DFT results

HSE12s predicts that Pb2Cd2SnSe5 (P-1) has a calculated bandgap energy of 0.68 eV.

SCAN gives trigonal Mg2 O4 Si1 (P$\bar{3}$m1, trigonal) a direction-averaged hole mass m$_{h}$ (harmonic mean) of 3.289 m_e.

r2SCAN+rVV10 predicts that rhombohedral Cu3 K2 P2 Rb1 (R$\bar{3}$m, rhombohedral) ([11$\bar{2}$0] axis strained uniaxially by +1.5%) has a direction-averaged hole mass m$_{h}$ (harmonic mean) of 0.743 m_e, an E(ε) − E(0) of 0.539 meV/atom and a uniaxial stress σ (positive in tension) of 0.496 GPa.

r2SCAN meta-GGA predicts that rhombohedral Ag4 Cl5 Cu1 (R3m, rhombohedral) (+2.4% (0001) biaxial strain, out-of-plane dimension fixed) has a direction-averaged hole mass m$_{h}$ (harmonic mean) of 1.676 m_e, an E(ε) − E(0) of 4.337 meV/atom and an average in-plane stress (tensile positive) of 1.321 GPa.

r2SCAN+SOC predicts that orthorhombic Cu2 Lu2 Pb1 S6 Sr1 (Amm2, orthorhombic) ([100] axis strained uniaxially by +1.5%) has an effective mass of electrons of 1.24 m_e.

HSE06 hybrid DFT predicts that tetragonal Hg1 Mg1 P4 Sn2 (I$\bar{4}$, tetragonal) has a volume per atom of 25.1 Å³/atom.

r2SCANh gives tetragonal Cr1 O6 Sr2 Ta1 (P4/mcc, tetragonal) (remark: not the ground state) a largest atomic spin magnetic moment of 2.802 μB and a median photon energy hν for optical transitions of 9.007 eV.

HSE06+D3(BJ) gives monoclinic C$_{4}$H$_{10}$Se (P2$_{1}$, monoclinic) (under 3 GPa) a calculated bandgap energy of 4.45 eV.